Computed values

According to DFT (PBEsol), rhombohedral Mn2 S3 (R-3c) (remark: not the ground state) has a maximum site-projected spin moment of 1.911 μB. At the DFT (PBEsol) level, tetragonal Al2 Ga1 P3 (I-4m2) (+1% isotropic strain within the (100) plane) shows a lowest optical-branch frequency at the BZ center (negative for an imaginary mode) of 106.0 cm⁻¹, an ε∞ (isotropic average) of 9.098 and a directionally averaged long-wavelength refractive index of 3.016.